- Mg2IrGa3 (#166): r2SCAN meta-GGA unscreened Drude plasma frequency ħω_p 5.33 eV, smallest principal Drude plasma energy ħω_p 5.13 eV, lowest plasmon frequency 15.39 eV, plasmonic figure of merit −ε′/ε″ at 633 nm 0.12, total solar absorptance of an opaque surface 39 %, T_lum (film thickness 10 nm) 22 %
- Sc5SiSe5 (#12): r2SCAN meta-GGA unscreened Drude plasma frequency ħω_p 2.83 eV, smallest principal Drude plasma energy ħω_p 2.55 eV, lowest plasmon frequency 0.90 eV, transparency window width above the plasmon energy 0.12 eV, total solar absorptance of an opaque surface 66 %, T_lum (film thickness 10 nm) 47 %
- Y2AgAu4Al3 (#115): r2SCAN meta-GGA unscreened Drude plasma frequency ħω_p 5.22 eV, smallest principal Drude plasma energy ħω_p 3.70 eV, lowest plasmon frequency 10.99 eV, plasmonic figure of merit −ε′/ε″ at 633 nm 1.4, total solar absorptance of an opaque surface 32 %, T_lum (film thickness 10 nm) 48 %
- CaPt5Si3 (#63): r2SCAN meta-GGA unscreened Drude plasma frequency ħω_p 3.32 eV, smallest principal Drude plasma energy ħω_p 2.56 eV, lowest plasmon frequency 18.16 eV, total solar absorptance of an opaque surface 47 %, T_lum (film thickness 10 nm) 28 %, width of the hyperbolic region 0.00 eV
- Ta3WB4 (#6): r2SCAN meta-GGA unscreened Drude plasma frequency ħω_p 5.24 eV, smallest principal Drude plasma energy ħω_p 4.57 eV, total solar absorptance of an opaque surface 42 %, T_lum (film thickness 10 nm) 24 %, width of the hyperbolic region 0.00 eV, average interband ε₂ between 800 and 2500 nm 34
- CaRh2Sb2 (#12): r2SCAN meta-GGA unscreened Drude plasma frequency ħω_p 3.94 eV, smallest principal Drude plasma energy ħω_p 3.25 eV, lowest plasmon frequency 13.79 eV, total solar absorptance of an opaque surface 50 %, T_lum (film thickness 10 nm) 30 %, width of the hyperbolic region 0.00 eV
- Mg4CdIn3 (#123): r2SCAN meta-GGA unscreened Drude plasma frequency ħω_p 8.89 eV, smallest principal Drude plasma energy ħω_p 8.06 eV, lowest plasmon frequency 11.12 eV, plasmonic figure of merit −ε′/ε″ at 633 nm 1.2, total solar absorptance of an opaque surface 15 %, T_lum (film thickness 10 nm) 16 %
- Sc6Ni5Ir (#65): r2SCAN meta-GGA unscreened Drude plasma frequency ħω_p 5.42 eV, smallest principal Drude plasma energy ħω_p 5.31 eV, lowest plasmon frequency 13.38 eV, plasmonic figure of merit −ε′/ε″ at 633 nm 0.22, total solar absorptance of an opaque surface 41 %, T_lum (film thickness 10 nm) 50 %
- Nb2CoB2 (#127): r2SCAN meta-GGA unscreened Drude plasma frequency ħω_p 3.73 eV, smallest principal Drude plasma energy ħω_p 3.36 eV, lowest plasmon frequency 21.50 eV, total solar absorptance of an opaque surface 45 %, T_lum (film thickness 10 nm) 19 %, width of the hyperbolic region 0.00 eV
- Nd3Co13B2 (P6/mmm): r2SCAN meta-GGA unscreened Drude plasma frequency ħω_p 3.02 eV, smallest principal Drude plasma energy ħω_p 2.90 eV, lowest plasmon frequency 13.74 eV, plasmonic figure of merit −ε′/ε″ at 633 nm 0.22, total solar absorptance of an opaque surface 37 %, T_lum (film thickness 10 nm) 22 %
- Y3PdAl2 (#123): r2SCAN meta-GGA unscreened Drude plasma frequency ħω_p 3.39 eV, smallest principal Drude plasma energy ħω_p 3.02 eV, lowest plasmon frequency 12.91 eV, plasmonic figure of merit −ε′/ε″ at 633 nm 0.03, total solar absorptance of an opaque surface 43 %, T_lum (film thickness 10 nm) 21 %
- Y2RuIr3P4 (P-4m2): r2SCAN meta-GGA unscreened Drude plasma frequency ħω_p 3.88 eV, smallest principal Drude plasma energy ħω_p 2.51 eV, lowest plasmon frequency 20.66 eV, total solar absorptance of an opaque surface 52 %, T_lum (film thickness 10 nm) 32 %, width of the hyperbolic region 0.00 eV
- P2Te (#12): r²SCAN+rVV10 unscreened Drude plasma frequency ħω_p 4.08 eV, smallest principal Drude plasma energy ħω_p 1.94 eV, lowest plasmon frequency 18.21 eV, total solar absorptance of an opaque surface 55 %, T_lum (film thickness 10 nm) 42 %, width of the hyperbolic region 1.15 eV
- Zr3RuRh2 (P4/mmm): r2SCAN meta-GGA unscreened Drude plasma frequency ħω_p 5.43 eV, lowest plasmon frequency 11.45 eV, plasmonic figure of merit −ε′/ε″ at 633 nm 0.10, total solar absorptance of an opaque surface 42 %, T_lum (film thickness 10 nm) 36 %, width of the hyperbolic region 0.00 eV
- Sc4CuC2Sb (#187): r2SCAN meta-GGA unscreened Drude plasma frequency ħω_p 4.03 eV, smallest principal Drude plasma energy ħω_p 1.07 eV, lowest plasmon frequency 13.28 eV, total solar absorptance of an opaque surface 48 %, T_lum (film thickness 10 nm) 28 %, width of the hyperbolic region 0.00 eV
- La2Rh6Sb (#12): r2SCAN meta-GGA unscreened Drude plasma frequency ħω_p 3.23 eV, smallest principal Drude plasma energy ħω_p 2.02 eV, lowest plasmon frequency 11.85 eV, plasmonic figure of merit −ε′/ε″ at 633 nm 0.35, total solar absorptance of an opaque surface 38 %, T_lum (film thickness 10 nm) 26 %
- Th3Ge2 (P4/mbm): r2SCAN meta-GGA unscreened Drude plasma frequency ħω_p 3.08 eV, smallest principal Drude plasma energy ħω_p 2.88 eV, lowest plasmon frequency 14.84 eV, plasmonic figure of merit −ε′/ε″ at 633 nm 0.18, total solar absorptance of an opaque surface 38 %, T_lum (film thickness 10 nm) 21 %
- ScTi3 (#194): r2SCAN meta-GGA unscreened Drude plasma frequency ħω_p 3.13 eV, smallest principal Drude plasma energy ħω_p 2.93 eV, lowest plasmon frequency 6.49 eV, total solar absorptance of an opaque surface 41 %, T_lum (film thickness 10 nm) 18 %, width of the hyperbolic region 0.00 eV
- SrYAuSi3 (#69): r2SCAN meta-GGA unscreened Drude plasma frequency ħω_p 3.22 eV, smallest principal Drude plasma energy ħω_p 2.93 eV, lowest plasmon frequency 14.19 eV, total solar absorptance of an opaque surface 55 %, T_lum (film thickness 10 nm) 22 %, width of the hyperbolic region 0.00 eV
- Sc2Cu2Al (P4/mbm): r2SCAN meta-GGA unscreened Drude plasma frequency ħω_p 4.21 eV, smallest principal Drude plasma energy ħω_p 3.33 eV, lowest plasmon frequency 13.81 eV, plasmonic figure of merit −ε′/ε″ at 633 nm 0.15, total solar absorptance of an opaque surface 38 %, T_lum (film thickness 10 nm) 26 %
- D022 Pd3Tl: r2SCAN meta-GGA unscreened Drude plasma frequency ħω_p 5.75 eV, smallest principal Drude plasma energy ħω_p 5.50 eV, plasmonic figure of merit −ε′/ε″ at 633 nm 0.44, total solar absorptance of an opaque surface 37 %, T_lum (film thickness 10 nm) 26 %, width of the hyperbolic region 0.00 eV
- Y2Mg15Zn2 (#166): r2SCAN meta-GGA unscreened Drude plasma frequency ħω_p 3.31 eV, smallest principal Drude plasma energy ħω_p 3.19 eV, lowest plasmon frequency 11.04 eV, plasmonic figure of merit −ε′/ε″ at 633 nm 0.78, total solar absorptance of an opaque surface 25 %, T_lum (film thickness 10 nm) 17 %
- Ti3PN2 (P63/mmc): r2SCAN meta-GGA unscreened Drude plasma frequency ħω_p 4.44 eV, smallest principal Drude plasma energy ħω_p 4.20 eV, lowest plasmon frequency 17.18 eV, plasmonic figure of merit −ε′/ε″ at 633 nm 1.0, total solar absorptance of an opaque surface 32 %, T_lum (film thickness 10 nm) 31 %
- Pd3Zn7 (#12): r2SCAN meta-GGA unscreened Drude plasma frequency ħω_p 7.54 eV, smallest principal Drude plasma energy ħω_p 6.81 eV, lowest plasmon frequency 13.51 eV, plasmonic figure of merit −ε′/ε″ at 633 nm 1.8, total solar absorptance of an opaque surface 24 %, T_lum (film thickness 10 nm) 44 %